Computed values

[TASK on r²SCAN geometries] β-Ga2O3:P (C2/m, [P] = 6.3×10²⁰ cm⁻³, on 1.67% of Ga sites), dopants: neutral and periodic, site neighbors: 4 O, lattice: undoped r2SCAN, site symmetry: m, SOC: off (remark: not checked against measurements): band velocity relative to the undoped band's (corrected for the array's band folding, at the Fermi surface) = 1, spectral weight kept by the unfolded band (at the Fermi surface) = 98 %, share of the band on P (at the Fermi surface) = 0.4 %, share of the band on the replaced atom before doping (at the Fermi surface) = 0.8 %
[LDA + Landauer transport] Co occupying Si sites at the (101) twin plane in C54 TiSi2, 2.49 solutes/nm², a < b < c setting (remark: the same calculation in r2SCAN missed its lab check on pure metals' clean boundaries; the functionals differ widely on the added resistance; what a magnetic solute adds depends strongly on the functional; the functionals differ on the solute's moment; may not be converged; its magnetic state is unsure): specific resistance of one spin channel alone (spin up) = 2.01 fΩ m², specific resistance of one spin channel alone (spin down) = 2.20 fΩ m²
[r²SCAN molecular dynamics] diamond(111), with one H on each top C atom, recoil ejection of C from the surface, C kicked along the outward surface normal with 25.55 eV, bonded by 4 C-C bonds, 1.59 Å beneath the topmost atom, 0.88 nm² supercell, T = 0 K, single trajectory: force pulling the C back (at 39.54 fs) = -0.21 eV/Å, force pulling the C back (at 51.78 fs) = 0.12 eV/Å, force pulling the C back (at 63.2 fs) = 0.13 eV/Å
[RPBE on r²SCAN geometries] amorphous TaC with one added Pd atom, geometry-optimized from the largest cavities, site average (remark: the same calculation in r2SCAN missed its lab check; a learned potential made the glass; the glass settled further at some sites; some hops end in hardly any well; single hops understate the barrier to diffusion): barrier of the easiest single hop = 1.61 eV, solution energy at the easiest hop's saddle (against bulk Pd) = 1.25 eV
[rev-vdW-DF2] β-Si3N4(0001) with surface densities of 6.0 nm⁻² for NH2 and 6.0 nm⁻² for NH, band of the symmetric N-H stretch of weakly hydrogen-bonded NH2 bonded to Si (2 modes per cell) at the reacting site after the step N-H* + Mo(NtBu)2(NMe2)2 → N-Mo(NtBu)2(NMe2)* + HNMe2, 1.5 nm² per periodic cell (remark: not checked against measurements; the product may have lower forms): infrared intensity (per cell, field normal to the surface) = 20 km/mol
[r2SCAN] Sn-on-Ga substitutional defect near the amorphous HfO2/amorphous InGaZnO4 heterointerface, 2.9 Å from interface 1 in a-InGaZnO4, coordinated by 4 O (remark: one site in one model; shallow levels aren't counted): stable charge across the gap of amorphous InGaZnO4 = 1 e
[r2SCAN] In-Zn-O in the amorphous phase (In:Zn at. ratio 1:5), Zn atom (with a share of the trapped electrons; neighbours O at 1.95, 1.95 and 2.07 Å; nearest metal In at 2.68 Å; 1.95 Å from the defect) at an O vacancy (charge 0; the missing O was bonded to 2 In and 2 Zn; nearest metals In at 1.2 Å, Zn at 2.0 Å, In at 2.5 Å, Zn at 2.7 Å and Zn at 3.6 Å) (remark: not checked against measurements; a learned potential made the glass; with the core hole its sign may differ): initial-state Zn 1s binding-energy shift (relative to its element's mean in the defect-free film) = 0.60 eV, initial-state Zn 1s binding-energy shift (relative to the same atom without the defect) = 0.78 eV
[TASK] V_O with added H near the a-HfO2/a-Al2O3 interface, within non-crystalline HfO2, 5.5 Å from interface no. 1 (remark: one site in one model; a metastable level in HSE06; the passivant doesn't stay bonded at the defect; includes a wider rearrangement of the stack; its depth differs with its charge; the same calculation in HSE06 missed its lab check): transition level above valence band of amorphous HfO2 (+2/+1) = 1.11 eV